Computed values

At the PBEsol on rescaled r2SCAN geometries level, interstitial O in RhAl (space group Pm-3m) (most stable site, O next to 2 Al, O taken from H2O with release of H2) (remark: not checked against measurements) shows a solution energy without ZPE correction of 2.98 eV and an E_sol incl. r2SCAN ZPE of 2.77 eV.

According to HSE06-D3(BJ)//r2SCAN+rVV10, the reaction [CO2]H* + RuO4 → [CO2]ORuO2(OH)* at a full inhibitor layer of HCOOH (bound by HCOOH + NH2* → CHO2* + NH3; 4.3 per nm²), less one molecule per cell, on amorphous Si3N4 film surface with NH2 and NH site densities of 4.3 and 4.3 nm⁻², respectively (slab cell with a surface area of 1.16 nm²) (remark: not checked against measurements; its edge-sharing tetrahedra may be unusually reactive; one patch of a glass that a learned potential made; the slab has a lower form) has an apparent barrier (transition state vs. separated reactants) of 0.15 eV, an E_TS − E_IS, with the adsorbed state as initial state (IS) of 0.76 eV and a ΔE, separated reactants → adsorbed products of -3.06 eV.

According to r2SCAN with HSE06 band edges + a hydrogenic model with r2SCAN's band mass, B on Si's site in FeSi-type RuSi (space group P213) (in the growth that favours it most, with chemical potentials relative to the elements of -0.37 eV for B and -0.98 eV for Si) (remark: an unsure finite-size correction; not checked against measurements) has a formation energy at the VBM for charge state 0 of 1.55 eV.

According to DFT-r2SCAN, the 90° Shockley partial dislocation in GaP (space group #216) (Burgers vector 1/6⟨112⟩, line along ⟨110⟩, glide plane (111), core structure: glide set, with the double-period reconstruction, dipole array with cores 19 Å apart) (remark: the same calculation in HSE06 missed its lab check) has a highest occupied electronic state of the two cores, referenced to the bulk valence band edge (bulk E_g = 1.85 eV) of 0.45 eV and an energy of the lowest empty state with respect to the top of the bulk valence band, taken over both cores, at a bulk energy gap of 1.85 eV of 1.27 eV.

According to DFT-r2SCAN, a defect pair of a N-on-S substitution and a S vacancy defect in molybdenite (MoS2) (space group #194) (2H polytype, at the measured lattice, charge +1, C3v symmetry, local vibrational mode: the 2nd highest of 2) (remark: the structure may be metastable in r2SCAN; may lie within the host's longitudinal optical band) has a harmonic ¹⁴N → ¹⁵N isotope shift for the defect N atom of -6.6 cm^-1.

According to DFT-r2SCAN, an O atom (bonded to 2 In and 2 Ga at 1.97 to 2.22 Å) in amorphous InGaZnO4 (defect-free, quenched sample 8) (remark: such values missed their lab check; a learned potential made the glass) has a C_Q(¹⁷O) of 2.01 MHz and a quadrupolar asymmetry of 0.88.

At the DFT-r2SCAN level, Al at the (11-24)[1-100] symmetric tilt grain boundary in hcp Ru (substituting for Ru 1.8 Å from the boundary plane, one solute atom per 0.65 nm²) (remark: this method missed its lab check) shows a segregation energy from substitutional solution in bulk ruthenium (negative when the solute is bound) of -0.17 eV.

At the PBE0-D3(BJ)//ωB97X-D3(BJ) level, the gas-phase protolysis Cu(iPr-amd) + CH3OH → Cu(CH3O) + HiPr-amd (HiPr-amd: N,N'-diisopropylacetamidine, iPr-amd: N,N'-diisopropylacetamidinate) (remark: the same calculation in ωB97M-V missed its lab check on transition metals' reaction enthalpies) shows an enthalpy change of the reaction at 298 K of 60.1 kJ mol⁻¹.